Computed values

We ran DFT-r2SCAN on B at the (213̄1) twin boundary in hcp Ru (solute concentration at the boundary of 1 atom/0.93 nm²) (remark: not checked against measurements; the host has moments that may be an artifact) and found that its free-surface segregation energy from an interstitial site in bulk Ru (negative if bound) (solute left where the cleavage finds it) is -1.80 eV.